First-principles data

Crystal	Symmetry	System	Method	Remark	Result
Cr₂Ti₃HfSi₄	Amm2	-	optB86b-vdW	-	D(E) averaged from about 0.4 eV below to about 0.4 eV above EF 0.597 states/eV per atom
ZnAu₈Hf₂	C2/m	neutral gold-on-hafnium antisite defect, supercell size: 33 atoms	DFT-HSE06	-	D(E) averaged from about 0.4 eV below to about 0.4 eV above EF 0.255 states/eV per atom
BaAg2Bi2	Cmme	Au substituting for Bi (5-fold site), 1 in 12	vdW-DF-C09	doubtful	D(E) averaged from about 0.4 eV below to about 0.4 eV above EF 0.281 states/eV per atom
Cr₂Ba₃O₈	R-3m	manganese dopant on a chromium site, sublattice concentration 1/4	vdW-DF2	-	D(E) averaged from about 0.4 eV below to about 0.4 eV above EF 0.338 states/eV per atom; spin polarization around the Fermi energy 84.71 %; net spin magnetic moment per cell 5 μB; max. atomic spin moment ms 1.525 μB
SnNi₂Hf₂	P4₂/mnm	(100)-oriented surface, film 10.5 angstroms in thickness	HISS	-	D(E) averaged from about 0.4 eV below to about 0.4 eV above EF 0.457 states/eV per atom
rock-salt GaP	-	-	DFT-r2SCAN	-	D(E) averaged from about 0.4 eV below to about 0.4 eV above EF 0.439 states/eV per atom
Ti3CoPd2	P4/mmm	neutral Pd vacancy, 24-atom cell	AM05	-	D(E) averaged from about 0.4 eV below to about 0.4 eV above EF 1.296 states/eV per atom; spin polarization around the Fermi energy 0.44 %; max. atomic spin moment ms 0.099 μB
Zn₃GeSb₄	I-42m	neutral germanium-on-zinc antisite defect (site 1 of 2), supercell size: 32 atoms	SCAN+rVV10	-	D(E) averaged from about 0.4 eV below to about 0.4 eV above EF 0.377 states/eV per atom
ZrHf₃Se₄Te₄	P3m1	arsenic dopant on a tellurium site (site 2 of 4), sublattice concentration 1/12	optB88-vdW	-	D(E) averaged from about 0.4 eV below to about 0.4 eV above EF 0.251 states/eV per atom
PtCuZn3	C2/c	-	DFT-PBEsol	-	D(E) averaged from about 0.4 eV below to about 0.4 eV above EF 0.291 states/eV per atom
Ti₂HfN	Cmmm	lead dopant on a titanium site, sublattice concentration 1/18	DFT-HSE06	-	D(E) averaged from about 0.4 eV below to about 0.4 eV above EF 0.383 states/eV per atom
Ni₃₅Nb	P-6m2	-	OFR2	-	D(E) averaged from about 0.4 eV below to about 0.4 eV above EF 1.534 states/eV per atom; spin polarization around the Fermi energy -64.19 %; max. atomic spin moment ms 0.669 μB
Sn₂Si₂CGe₃	Cmm2	-	DFT-HSE06	-	D(E) averaged from about 0.4 eV below to about 0.4 eV above EF 0.014 states/eV per atom
PtMoHf₂	Fm-3m	zirconium dopant on a hafnium site, x_Zr = 25%	revTPSS	-	D(E) averaged from about 0.4 eV below to about 0.4 eV above EF 0.442 states/eV per atom
GaZnAu₂La	I-4m2	silver dopant on a gold site, sublattice concentration 1/10	DFT-HSE06	-	D(E) averaged from about 0.4 eV below to about 0.4 eV above EF 0.510 states/eV per atom
InTi₂N	R-3m	gallium dopant on an indium site, sublattice concentration 1/7	DFT-PBEsol	-	D(E) averaged from about 0.4 eV below to about 0.4 eV above EF 0.551 states/eV per atom